DFT results

r2SCAN+rVV10 predicts that the reaction Ga(CH3)3(g) → Ga(CH3)2* + CH3* (dissociative adsorption; Ga(CH3)2 goes to the N atom and CH3 to the Ga atom) at two top atoms that face each other across a trough (bare Ga and bare N) on clean GaN(10-10) (1.32 nm² cell) has a Ga–N distance for the bond formed in the reaction, in the product of 1.95 Å and a C–Ga distance for the bond formed in the reaction, in the product of 1.99 Å.